Task: estimate the PBEsol result for the β-Ga$_2$O$_3$ (-301) twin boundary (remark: not checked against measurements).
Answer: separation energy 1.20 J m⁻²

Q: What does r2SCAN give for the (11-26) TB in WC-type MoP (remark: not checked against measurements)?
A: The separation energy is 3.05 J m⁻².

Task: estimate the HSE06 result for the Σ83 (735)[11-2] symmetric tilt grain boundary in diamond-cubic C (remark: not checked against measurements; the cut leaves faces that lie above the crystal's plain ones).
Answer: separation energy 8.25 J m⁻²

Q: What does PBEsol give for the Σ39 (111) twist grain boundary in fcc Rh (remark: not checked against measurements)?
A: The separation energy is 4.18 J m⁻².

Task: estimate the r2SCAN result for fcc Cu Σ3 (44-5)/(-2-27) [1-10] asymmetric tilt grain boundary (remark: not checked against measurements).
Answer: separation energy 2.85 J m⁻²

Task: estimate the RPBE result for the fcc Ir(001)/Ir(001) interface with 3.4 × 10¹⁴ O atoms/cm² between the two sides (listed from the bottom up, close-packed rows parallel) (remark: the same calculation in r2SCAN missed its lab check; an idealized interface; the parted faces rebuild).
Answer: smallest work of separation among the possible fracture planes 3.73 J m⁻²

Task: estimate the RPBE result for the (213) twin grain boundary of β-Sn (remark: not checked against measurements; a lower structure may exist; may depend on the cell's size).
Answer: separation energy 0.39 J m⁻²

Task: estimate the RPBE result for the θ-CuAl$_2$(110)/C (8.2 nm⁻²)/θ-CuAl$_2$(110) junction with Al termination below and Al$_2$ termination above (listed from the bottom up, close-packed rows parallel) (remark: the same calculation in r2SCAN missed its lab check; an idealized interface; the parted faces rebuild; a lower structure may exist).
Answer: smallest work of separation among the possible fracture planes 1.62 J m⁻²

Task: estimate the RPBE result for the Σ3 (112)[1-10] symmetric tilt grain boundary in bcc Mo (remark: not checked against measurements).
Answer: separation energy 4.92 J m⁻²

Task: estimate the r2SCAN result for the Σ99 (7 7 10)[1-10] symmetric tilt grain boundary in bcc W (remark: not checked against measurements).
Answer: separation energy 5.21 J m⁻²

Task: estimate the PBEsol result for the Σ99 (771)[1-10] symmetric tilt grain boundary in diamond-cubic Si (remark: not checked against measurements; a lower structure may exist; may depend on the cell's size).
Answer: separation energy 2.88 J m⁻²

Task: estimate the r2SCAN result for the Σ17 (223)[1-10] STGB in CsCl-type NiAl (remark: not checked against measurements; the cut leaves faces that lie above the crystal's plain ones; may depend on the cell's size).
Answer: separation energy 3.67 J m⁻²

Q: What does r2SCAN give for the hcp Ru(0001) / 7.3 N atoms per nm² / CsCl-type NiAl(110) junction (listed from the bottom up, matched at 13:7 surface cells, strained by up to 1.1%, close-packed rows parallel) (remark: this method missed its lab check; an idealized interface; the parted faces rebuild; a lower structure may exist)?
A: The smallest work of separation among the possible fracture planes is 2.58 J m⁻².

Q: What does PBEsol give for the (113)[1-10] symmetric tilt grain boundary in C11b WSi2 (remark: not checked against measurements)?
A: The separation energy is 3.73 J m⁻².

Task: estimate the RPBE result for the (21-32) twin boundary in Mg-type Os (remark: not checked against measurements).
Answer: separation energy 4.89 J m⁻²

Task: estimate the r2SCAN result for the coincidence interface of RhAl(110) with O-terminated α-quartz SiO2(0001) (matched at 10:6 surface cells, rotated by 0°, SiO2 strained by 0.9% and -1.1%) (remark: this method missed its lab check; an idealized interface; a lower structure may exist; the partner has distorted; the bare oxygen-rich face may have a lower form; its electronic or magnetic state is unsure).
Answer: W$_{sep}$ (each side retains its interfacial atoms) 5.13 J m⁻²